Computed values

## Ca3MnN3 [P63/m]
r2SCAN meta-GGA results
Bader volume averaged over Ca sites: 13.4 Å3
Bader volume averaged over Mn sites: 14.7 Å3
Bader volume averaged over N sites: 18.8 Å3

## Nb6IrPt [Pm-3]
r2SCAN meta-GGA results
Bader volume averaged over Nb sites: 15.0 Å3
Bader volume averaged over Ir sites: 23.8 Å3
Bader volume averaged over Pt sites: 23.3 Å3